Task: estimate the r2SCAN result for the (001) surface of La2TbAu2As4 (C2/m).
Answer: work function φ 5.3 eV

Q: What does r2SCAN give for Nb3Cu(104) (P4/nmm)?
A: The work function φ is 4.4 eV.

Task: estimate the r2SCAN result for Sr2Ga3Ge(012) (Fmmm).
Answer: work function φ 3.5 eV

Q: What does r2SCAN give for the (10-14) surface of Sc2In2N (R-3m)?
A: The work function φ is 3.4 eV.

Task: estimate the r2SCAN result for CsSc3Th2Se6(0001) (P-3m1).
Answer: work function φ 1.9 eV

Q: What does r2SCAN give for Y4AgGe2Si3(20-25) (R-3m)?
A: The work function φ is 4.2 eV.

Q: What does r2SCAN give for Co2Sn13(001) (P-1) (non-spin-polarized)?
A: The work function φ is 4.1 eV.

Q: What does r2SCAN give for the (0001) surface of Ti2Pb2N (P-3m1)?
A: The work function φ is 4.5 eV.